Simulation summary

* YAlGa2N4 (space group R3m): PET-MAD-S 1.6 (machine-learned potential) formation energy -0.8 eV atom⁻¹
* Zn3SeTe2 (space group P3m1): SCAN (remark: doubtful: it includes the strain energy of another functional's geometry) formation energy -0.5 eV atom⁻¹